AM05 predicts that Cs2KMoI6 (Fm-3m) has a volume of 47 Å^3/atom.
r2SCAN predicts that FeCuN (P4/nmm) (at p = 8 GPa) has a cell length a of 2.798 Å, a c-axis length of 7.559 Å, a ρ of 7.487 g cm⁻³, a mean nearest-neighbour (NN) spacing of 1.961 Å, a d_min(Fe–first shell) of 1.979 Å and a distance from Fe to its farthest first-shell neighbor of 2.166 Å.
MS-PBEl predicts that TiIrCoAl (F-43m) has a ΔEf of -0.9 eV/atom.
HISS gives Au2Ni4In2BC (I4/mmm) a volume of 13 Å^3/atom.
PBEsol predicts that MgCd2ZnSTe3 (Amm2) has a G_Hill of 15.28 GPa, a Young's modulus (Voigt–Reuss–Hill average) of 41.07 GPa, a Hill-averaged Poisson ratio of 0.344, a longitudinal wave velocity of the polycrystalline aggregate of 3.552 km s⁻¹ and a polycrystalline shear wave velocity of 1.733 km s⁻¹.
PBEsol predicts that LaYPdGa (Amm2) has a Hill-averaged Poisson ratio of 0.361, a longitudinal wave velocity of the polycrystalline aggregate of 3.796 km s⁻¹, a polycrystalline shear wave velocity of 1.769 km s⁻¹ and a Debye temperature from elastic constants of 205.3 K.
r²SCAN+D3(BJ) gives Ti2Zn (P6_3/mmc) (remark: doubtful: a missing or small moment may come from starting with too little spin, or none) a volume of 16 Å^3/atom.
PBEsol predicts that AlPd2Ga (Cmcm) has a volume of 14 Å^3/atom.
HSE06 predicts that KBaV2O6 (Fm-3m) (remark: without LO-TO splitting) has a highest phonon wavenumber at q = 0 (without LO–TO splitting) of 730 cm-1.
PBEsol predicts that GaAlAsSb (Pmc2_1) (+1% biaxial strain parallel to (100)) has a strain-induced change in total energy of 2.041 meV atom⁻¹ and an average in-plane normal stress (+ tensile, − compressive) of 1.264 GPa.
PBEsol gives CeFe2Si2 (I4/mmm) a calculated energy band gap of 0.0 eV.
r2SCAN gives Cu2HgSiSe2Te2 (C2) a lowest Γ-point phonon frequency excluding acoustic modes (imaginary reported as negative) of 34.54 cm-1.
r2SCAN gives IrPd3 (I4/mmm) a basal-plane ρλ of 6.486 10⁻¹⁶ Ω m² and a ρ × λ parallel to the c axis of 10.79 10⁻¹⁶ Ω m².
MACE-MPA-0 (machine-learned potential) gives Ti2Ru (P-3m1) a ΔEf of -0.5 eV/atom.
r²SCAN+D3(BJ) predicts that ZnN2F2 (C2/m) has a lowest Γ-point phonon frequency excluding acoustic modes (imaginary reported as negative) of 56.75 cm-1, an average ε∞ of 2.080 and a directionally averaged long-wavelength refractive index of 1.442.
HSE06 gives CaGeAs2 (I-42d) a calculated direct band gap of 1.487 eV and a hole effective mass mh* harmonically averaged over directions of 0.261 m0.
PBEsol predicts that LaHgBiO (P4/nmm) (remark: without LO-TO splitting) has a highest phonon wavenumber at q = 0 (without LO–TO splitting) of 329 cm-1.
r2SCAN predicts that TaNb2 (P4/mmm) has a volume of 18 Å^3/atom.
evGW@r²SCAN predicts that RbInAsH (P3m1) has a calculated direct band gap of 1.781 eV.
TASK predicts that BeZn7S5Se3 (P3m1) has a calculated energy band gap of 3.3 eV.
r2SCAN gives RbNaO (F-43m) a threshold energy for strong absorption (10 per micrometer) of 3.141 eV, a power reflection coefficient at 589 nm of 10.88 %, a refractive index at 589 nm of 1.984, an extinction coefficient k at 589 nm of 0.002, a refractive index at 193 nm of 1.819 and an extinction coefficient k at 193 nm of 1.042.
HSE06 gives RhPt5 (C2/m) a volume of 15 Å^3/atom.
r2SCAN predicts that Nb2WMo3 (Cmm2) has a N(E) within ~0.2 eV of EF of 0.543 states/eV per atom, an orientationally averaged unscreened plasma frequency of 6.726 eV and a directionally averaged resistivity–mean free path product of 8.541 10⁻¹⁶ Ω m².
PET-OMat-S (machine-learned potential) predicts that HfNb2MoO6 (R3) (remark: doubtful: it relaxed to a cell whose proportions differ from the given one's by over 8%) has a lowest Γ-point phonon frequency excluding acoustic modes (imaginary reported as negative) of 103.4 cm-1.